Calculated properties

Compound  Case  Theory  Remark  E_FS relative to isolated neutral passivated site + H2O(g) [eV]
Si dangling bond back-bonded to three Si atoms near the HfO2/Si(001) interface  0.7 Å into the Si from interface 2, the lower (001) face of Si against HfO2, total charge 0, reaction: Si-Cl + H2O → Si-OH + HCl  HISS  one path at one site in one model; an end point may not be fully relaxed; the path dips below its end; not checked against measurements  0.24
Si dangling bond back-bonded to three C atoms near the SiO2/4H-SiC(11-20) interface  0.8 Å into the 4H-SiC from interface 1, total charge 0, reaction: Si-H + H2O → Si-OH + H2  r2SCAN+rVV10  one path at one site in one model; the products have a lower arrangement; not checked against measurements  0.75